Compound & Space group & Method & G-modulus [GPa] & Young's modulus E [GPa] & Poisson's ratio ν & ρ [g/cm^3] & Bulk modulus B [GPa] & Universal anisotropy index A^U \\
\hline
La$_{2}$CuS$_{4}$ & P2$_{1}$/c & r²SCAN & 30.5 & 79.2 & 0.30 & 5.02 & 63.5 & 0.44 \\